We ran r2SCAN-D4/SMD//B3LYP-D4 with no outer waters on the aqueous conversion of [Sb(NH2OH)(OH)3] (seesaw, singlet, ligand bound by 1 amine N, protonated at O on N) to [Sb(NH2O)(OH)2] (trigonal pyramidal, singlet, ligand bound by 1 O on N) (balanced by liquid water; ligand, in any protonation state: hydroxylamine) (remark: not checked against measurements) and found that its standard Gibbs energy change at 25 °C is 3.7 kJ/mol.
We ran ωB97M-V/SMD//B3LYP-D4 with no outer waters on the aqueous conversion of [Mn(C6H4N3)(H2O)5]⁺ (octahedral, sextet, ligand bound by 1 ring N) to [Mn(C6H4N3)(H2O)4]⁺ (trigonal bipyramidal, sextet, ligand bound by 1 ring N) (balanced by liquid water; ligand, in any protonation state: benzotriazole) (remark: not checked against measurements; a structure keeps a stray imaginary mode) and found that its standard Gibbs energy change at 25 °C is 12.3 kJ/mol.
We ran ωB97M-V/SMD//B3LYP-D4 with no outer waters on the aqueous conversion of [Cu(C2H7NO)(OH)(H2O)2]⁺ (square pyramidal, doublet, ligand bound by 1 alcohol OH and 1 amine N, protonated at coordinated alcohol O) to [Cu(C2H6NO)(H2O)2]⁺ (square planar, doublet, ligand bound by 1 alcohol O and 1 amine N) (balanced by liquid water; ligand, in any protonation state: ethanolamine) (remark: not checked against measurements) and found that its standard Gibbs energy change at 25 °C is 2.2 kJ/mol.
We ran PBE0-D3(BJ)/SMD//B3LYP-D4 with no outer waters on the aqueous conversion of [MoO2(C3H4O3)(OH)(H2O)]⁻ (distorted octahedral, singlet, ligand bound by 1 alcohol O and 1 carboxyl O) to [MoO2(C3H5O3)(OH)2]⁻ (octahedral, singlet, ligand bound by 1 alcohol OH and 1 carboxyl O, protonated at coordinated alcohol O) (balanced by liquid water; ligand, in any protonation state: L-lactate) (remark: not checked against measurements) and found that its standard Gibbs energy change at 25 °C is 32.0 kJ/mol.